Calculated properties

rev-vdW-DF2 gives COH adsorbed on Ru(0001) precovered with 9.8 O per nm² (1.02 nm² cell) a net charge of the adsorbed species by Bader analysis of -0.14 e, a ΔΦ (after minus before adsorption) of -0.42 eV and a highest-frequency harmonic mode of the adsorbate of 3514 cm⁻¹.